Simulation summary

- InF(g) + e⁻ → In⁻(g) + F(g): r2SCAN-D4//ωB97X-D3(BJ) (remark: not checked against measurements; an atom's spin-orbit lowering may be too small) thermochemical onset at 0 K 4.94 eV
- gas-phase dissociative ionization e⁻ + ZnEt2(OMe2) → ZnEt2 + Me2O⁺ + 2 e⁻: ωB97M-V//ωB97X-D3(BJ) (remark: not checked against measurements) thermochemical onset at 0 K 10.03 eV
- the gas-phase ion-pair formation e⁻ + GeH3(tBu) → GeH2(tBu)⁺ + H⁻ + e⁻: CCSD(T)//ωB97X-D3(BJ) (remark: not checked against measurements) thermochemical onset at 0 K 9.92 eV
- dissociative ionization of gaseous COBr$_{2}$ into CBr$_{2}$ + O⁺ + 2 e⁻ by electron impact: r2SCAN-D4//ωB97X-D3(BJ) (remark: not checked against measurements) thermochemical onset at 0 K 21.08 eV
- O-loss channel forming CoH$_{2}$⁻ in DEA to gaseous Co(O)H$_{2}$: ωB97M-V//ωB97X-D3(BJ) (remark: not checked against measurements; unsure, as CCSD(T) disagrees; the double hybrid and the other functionals disagree; a species has a lower, rearranged form; the neutral has a lower form) thermochemical onset at 0 K 1.22 eV
- electron-impact dissociative attachment of PbOF gas forming PbO and F⁻: PBE0-D3(BJ)//ωB97X-D3(BJ) (remark: not checked against measurements) thermochemical onset at 0 K -0.32 eV
- the gas-phase dissociative electron attachment e⁻ + SnH(NMe2)2 → Sn(NMe2)2 + H⁻: B2GP-PLYP-D3(BJ)//ωB97X-D3(BJ) (remark: not checked against measurements) thermochemical onset at 0 K 0.52 eV
- gas-phase dissociative electron attachment e⁻ + In(allyl)Me → InMe⁻ + allyl: B2GP-PLYP-D3(BJ)//ωB97X-D3(BJ) (remark: not checked against measurements) thermochemical onset at 0 K 0.41 eV
- gas-phase dissociative ionization e⁻ + GaMe2(SH) → GaMe2 + SH⁺ + 2 e⁻: CCSD(T)//ωB97X-D3(BJ) (remark: not checked against measurements) thermochemical onset at 0 K 14.20 eV
- gas-phase dissociative ionization e⁻ + 2-C5F8 → CF3CCCF2⁺ + CF3 + 2 e⁻, parent molecule: octafluoro-2-pentyne: PBE0-D3(BJ)//ωB97X-D3(BJ) thermochemical onset at 0 K 11.95 eV
- gas-phase dissociative ionization e⁻ + W(CO)5(NCMe) → W(CO)4(NCMe)⁺ + CO + 2 e⁻, NCMe: acetonitrile: ωB97M-V//ωB97X-D3(BJ) (remark: not checked against measurements; far from the other functionals) thermochemical onset at 0 K 8.54 eV
- the gas-phase ion-pair formation e⁻ + SiH2 → SiH⁺ + H⁻ + e⁻: CCSD(T)//ωB97X-D3(BJ) (remark: not checked against measurements) thermochemical onset at 0 K 10.44 eV
- dissociative electron attachment to gas-phase RhF$_{2}$(NH$_{2}$) forming NH$_{2}$⁻ and RhF$_{2}$: PBE0-D3(BJ)//ωB97X-D3(BJ) (remark: not checked against measurements; a ground state's spin is unsure) thermochemical onset at 0 K 1.34 eV
- gas-phase ion-pair formation e⁻ + Hdmpd → (CH3)2CCHCCH2⁺ + CH3⁻ + e⁻, parent molecule: 2,4-dimethyl-1,3-pentadiene: r2SCAN-D4//ωB97X-D3(BJ) (remark: not checked against measurements) thermochemical onset at 0 K 10.00 eV
- gas-phase dissociative ionization e⁻ + SiEtF → SiEt⁺ + F + 2 e⁻: B2GP-PLYP-D3(BJ)//ωB97X-D3(BJ) (remark: not checked against measurements) thermochemical onset at 0 K 13.02 eV
- AlCl(OH)⁻ + Cl dissociation channel of electron attachment to an isolated AlCl2(OH) molecule: CCSD(T)//ωB97X-D3(BJ) (remark: not checked against measurements) thermochemical onset at 0 K 3.06 eV
- H⁻ formation from gaseous ZnHBr by electron-induced ion-pair dissociation, leaving ZnBr⁺: B2GP-PLYP-D3(BJ)//ωB97X-D3(BJ) (remark: not checked against measurements) thermochemical onset at 0 K 11.38 eV
- the gas-phase dissociative ionization e⁻ + IrCp(CO) → IrCp + CO⁺ + 2 e⁻: ωB97M-V//ωB97X-D3(BJ) (remark: not checked against measurements; a ground state's spin is unsure) thermochemical onset at 0 K 16.96 eV
- F⁻ formation from gaseous PtOF by electron-induced ion-pair dissociation, leaving PtO⁺: r2SCAN-D4//ωB97X-D3(BJ) (remark: not checked against measurements; a ground state's spin is unsure) thermochemical onset at 0 K 10.69 eV
- electron-induced heterolysis WCl$_{2}$(NH$_{2}$) → WCl$_{2}$⁺ + NH$_{2}$⁻ in the gas phase: ωB97M-V//ωB97X-D3(BJ) (remark: not checked against measurements) thermochemical onset at 0 K 11.65 eV
- electron attachment to an isolated SnH(OH)3 molecule with dissociation into neutral SnH(OH)2 and the OH⁻ anion: B2GP-PLYP-D3(BJ)//ωB97X-D3(BJ) (remark: not checked against measurements) thermochemical onset at 0 K 2.15 eV
- dissociative ionization of gaseous WH$_{3}$ into WH$_{2}$ + H⁺ + 2 e⁻ by electron impact: ωB97M-V//ωB97X-D3(BJ) (remark: not checked against measurements) thermochemical onset at 0 K 16.38 eV
- electron-impact dissociative attachment of IrH(PF$_{3}$)$_{4}$ gas forming Ir(PF$_{3}$)$_{4}$ and H⁻: PBE0-D3(BJ)//ωB97X-D3(BJ) (remark: not checked against measurements) thermochemical onset at 0 K 2.89 eV
- gas-phase dissociative electron attachment e⁻ + SiCpMe → SiCp + CH3⁻: CCSD(T)//ωB97X-D3(BJ) (remark: not checked against measurements) thermochemical onset at 0 K 2.90 eV